r²SCAN with semicore states run on amorphous phase of InGaZnO4 (270 K/ps quench), O atom (bonded to 1 Ga and 3 Zn at 1.89 to 2.14 Å), non-defective cell, melt-quench realization 5 (remark: such values missed their lab check; a learned potential made the glass) finished: quadrupole coupling C_Q of ¹⁷O = -3.28 MHz